Simulation summary

α-cristobalite SiO₂(101) slab bearing 4.9 single silanols (≡Si-OH) per square nanometer of surface, band of the bend of OH bonded to La and Si (the highest in wavenumber of 3 such; one mode per cell) at the reacting site before the step La-O-H* + Hf(NMe2)4 → La-O-Hf(NMe2)3* + HNMe2 (earlier: LaCp3 binds at O-H and loses Cp as CpH, then H2O replaces the grafted group's Cp with OH, releasing CpH (twice)), lateral cell size 1.6 nm² by rev-vdW-DF2 (remark: such values missed their lab check in r2SCAN+rVV10; other bonds also changed, which the equation doesn't show) -> harmonic wavenumber 1113 cm-1
Si(100)-(2×1) with the dangling bond of each dimer atom saturated by H, band of the scissor of BH2 bonded to B (one mode per cell) at the reacting site after the step Si-H* + B2H6 → Si-B2H5* + H2, lateral cell size 1.2 nm² by PBEsol (remark: the product may have lower forms) -> harmonic wavenumber 1111 cm-1
hydroxylated monoclinic HfO₂(-111) with terminal and bridging OH densities of 2.3 and 2.3 nm⁻² respectively, band of the rock of CH2 bonded to C and Si (mixed with the rock of CH2 bonded to two C; the lower in wavenumber of 2 such; one mode per cell) at the reacting site after the step O-H* + Si(nPr)Cl3 → O-Si(nPr)Cl2* + HCl, lateral cell size 1.3 nm² by PBEsol (remark: such values missed their lab check in r2SCAN+rVV10; the product may have lower forms) -> harmonic wavenumber 680 cm-1
clean Ru(0001), band of the C-O stretch of O bonded to C and Cu (one mode per cell) at the reacting site after the step Cu(acac)2 → Cu(acac)* + acac*, lateral cell size 1.0 nm² by r2SCAN+rVV10 (remark: such values missed their lab check in r2SCAN+rVV10; the product may have lower forms) -> harmonic wavenumber 1526 cm-1, harmonic wavenumber with D in place of H 1503 cm-1